With hybrid DFT (HSE06), we obtain for an added Si atom (bonded to 4 O at 1.61 to 1.70 Å; 2.3 Å into the amorphous InGaZn4O7 from the interface) at Si on Zn's site with added H (charge +3; 3.7 Å into the amorphous InGaZn4O7 from the interface) in a stack of amorphous HfO2 on amorphous InGaZn4O7 (remark: one small model of the interface; includes a wider rearrangement of the stack) an IAO partial charge on Si in the ground state of 1.67 e. Calculations on antisite disorder in Ni3Al (space group Pm-3m) (long-range order parameter 0.49, where 1 is ordered and 0 random, begun with parallel moments) with DFT (PBEsol) (remark: any ferromagnetism of this host is weak, and may not be real) yield a mean absolute local magnetic moment of 0.06 Bohr magnetons and a largest local magnetic moment magnitude of 0.40 Bohr magnetons. Calculations on Pd on Ti's site in anatase TiO2 (space group I41/amd) with hybrid DFT (HSE06) (remark: less sure for a partly filled d or f shell; the host's gap is unsure) yield a (1+/0) donor level above the valence band of 0.78 eV, a (1+/0) donor level below the conduction band of 2.89 eV, a (0/1−) acceptor level above the valence band of 2.44 eV, a (0/1−) acceptor level below the conduction band of 1.23 eV, a (1−/2−) double acceptor level above the valence band of 3.08 eV and a (1−/2−) double acceptor level below the conduction band of 0.60 eV. Calculations on Cd_In in bixbyite indium oxide (C2-symmetric In site, charge -1, no free-carrier scattering, 1e20 defects/cm³) with r2SCAN + T-matrix and Boltzmann transport (remark: this method missed its lab check on dopants that give free carriers) yield a mean inverse phonon lifetime at 0.5 THz from the defect mass difference alone of 6.9e-06 ns⁻¹, a mean inverse phonon lifetime at 1 THz from the defect mass difference alone of 0.00011 ns⁻¹, a mean inverse phonon lifetime at 1.5 THz from the defect mass difference alone of 0.00061 ns⁻¹, a mean inverse phonon lifetime at 2 THz from the defect mass difference alone of 0.0022 ns⁻¹, a mean inverse phonon lifetime at 3 THz from the defect mass difference alone of 0.017 ns⁻¹ and a mean inverse phonon lifetime at 4 THz from the defect mass difference alone of 0.054 ns⁻¹. With r2SCAN on HSE06 geometries, we obtain for a V_Al-Hf_Al pair in θ-alumina (space group C2/m, no. 12) (charge +1, spin 3/2, on the Al site with 4 O at a mean 1.77 Å and the Al site with 4 O at a mean 1.77 Å, about Cs symmetry, nucleus: Al with 4 O at 1.74 to 1.80 Å, 1.8 Å from the atom with the most spin, mean of 2 alike) (remark: the ground state is unsure) a ²⁷Al CQ of -6.56 MHz and a N↑ − N↓ in the atom's Voronoi cell of -0.004 electrons. With r2SCAN on r2SCAN+rVV10 geometries, we obtain for a C atom (in CH3; bonded to 3 H, and to Ru of the surface) of reacted ZnMe2 (split into CH3Zn (on Ru) and CH3 (on Ru)) on O(2×2)/Ru(0001) surface with hcp-site O at 1/4 ML coverage (coverage 0.99 per nm²) (remark: other products may be lower) a Bader atomic charge q(C) in the electronic ground state of -0.29 e, a C Bader charge (core-hole state, incl. hole charge) of -1.15 e and a Bader electrons gained by the adsorbate upon core-hole creation (overestimates the charge transfer) of 0.69. Calculations on a Zr_Al-Mg_Al pair in wurtzite aluminum nitride (space group P6_3mc, no. 186) (charge 0) with DFT (r2SCAN) yield a Bader charge of one N atom 1.3 Å from the defect center of -2.11 e, a Bader charge of one N atom 2.0 Å from the defect center of -2.37 e, a mean QTAIM charge q(N) of 2 atoms 2.7 Å from the centre of the defect of -2.20 e, a mean QTAIM charge q(Al) of 2 atoms 2.7 Å from the centre of the defect of 2.40 e, a mean QTAIM charge q(N) of 2 atoms 3.1 Å from the centre of the defect of -2.37 e and a Bader charge of one Al atom 3.4 Å from the defect center of 2.40 e. With HSE06 on r2SCAN geometries, we obtain for an extra Hf atom in amorphous HfO2 (Fermi level at mid-gap) (remark: not checked against measurements; a learned potential made the glass) a lowest-energy charge state of 4 e.